Calculated properties

formula	symmetry	system	method	remark	result
ZrSi$_2$	Cmcm, No. 63	0.2 at.% Zr-rich	PBEsol + transition-state theory with r2SCAN vibrations	the same calculation in r2SCAN missed its lab check on diffusion in compounds; a lower path may exist	Arrhenius activation energy at 300 °C of the net-transport (not tracer) diffusivity of Zr (along c) 2.04 eV; log10 of the net-transport (not tracer) diffusivity of Zr in cm²/s at 100 °C (along c) -32.0; log10 of the net-transport (not tracer) diffusivity of Zr in cm²/s at 300 °C (along c) -22.3; log10 of the net-transport (not tracer) diffusivity of Zr in cm²/s at 400 °C (along c) -19.6
low-cristobalite SiO$_2$ (101) facet terminated by single silanols at 4.9/nm²	-	C atom (in C2H7O3Si; bonded to 3 H and O; one of 2 alike) of the adsorbed product of the step O-Si(nPr)(OMe)2* + H2O → O-Si(OH)(OMe)2* + C3H8 (earlier: Si(nPr)(OMe)3 binds at O-H and loses OMe as MeOH), coverage = 0.61/nm2	HSE06 ΔSCF on r2SCAN+rVV10 geometries	not checked against measurements; the product may have lower forms	core-level C 1s binding-energy shift (relative to C bonded to 3 H and O in gaseous Si(nPr)(OMe)3) -0.16 eV